Calculated properties

GGA-PBEsol predicts that half-Heusler NiZrGe [No. 216] (temperature: 300) has a c-axis lattice thermal conductivity at 300 K (BTE, PBEsol) of 20.93 W m⁻¹ K⁻¹.

GGA-PBEsol predicts that NaCu3TiSe4 [P-43m] (temperature: 300) has a c-axis lattice thermal conductivity at 300 K (BTE, PBEsol) of 1.32 W m⁻¹ K⁻¹.